When N occupying the oxygen site in a-InGaZnO4 (where the host O had bonds of 1.82 Å to Ga, 2.01 Å to Zn and 2.11 Å to In) is calculated with r²SCAN (remark: a learned potential made the glass; not checked against measurements, and a related check on crystals missed; the RPA puts such levels lower in energy; one site in one model), the transition level (+1/-1) below Ec is 0.78 eV.